First-principles data

## TiTa$_3$Al$_2$C$_2$ (#156), N at the C position (next to 6 Ta), site fraction 1/8
r²SCAN results
lattice constant a: 3.061 Å
lattice constant c: 13.91 Å
mean distance from the doped site to its 6 nearest neighbours: 2.175 Å
change in volume per atom: -0.361 %

## Li$_3$As (#221), (111) face, 4.5 Å slab
LDA results
remark: doubtful: it includes the strain energy of another functional's geometry
surface energy: 0.55 J/m2

## rutile TiO$_2$ (#136), neutral H at an interstitial site, in the titanium-rich limit, using a cell of 24 atoms
SevenNet-l3i5 (machine-learned potential) results
formation energy: 0.20 eV

## W2MoSi6 (C222), (001) surface, 13.2 Å film
r²SCAN results
remark: doubtful: it includes the strain energy of another functional's geometry
surface energy: 2.13 J/m2

## Ga6P5As (Pmm2), neutral As-on-P antisite (site 3 of 3), 24-atom cell, from the pure elements
PBEsol results
remark: doubtful: it includes the strain energy of another functional's geometry
formation energy: 0.14 eV

## portlandite (CaH$_2$O$_2$), two-dimensional crystal, 3 monolayers
HSE06@PBE results
calculated smallest direct gap: 5.366 eV

## TaIrSi$_2$ (#31), (100) face, 10.3 Å slab
PBE results
surface energy: 1.29 J/m2

## LiBeAs, (100) film, about 9 Å thick (on the ordered crystal's own axes), with Zn for the outermost Li
PBE results
work function: 4.32 eV

## Mo3Sb7 (Im-3m), Ge substituting for Sb (7-fold site), 1 in 28
TPSS results
remark: doubtful: it includes the strain energy of another functional's geometry
substitution energy: 0.51 eV

## ordered Sn$_{0.75}$Si$_{0.25}$S$_2$ (#12)
rVV10 results
remark: doubtful
hole mass (harmonic mean over directions): 0.691 m_e

## Li$_5$NCl$_2$ (#166), (11$\bar{2}$0) face, 5.4 Å slab
PBEsol results
calculated smallest direct gap: 1.624 eV

## Sc3In2N5 (I4/mmm), (110) surface, 4.5 Å film
PBEsol results
electron affinity: 2.93 eV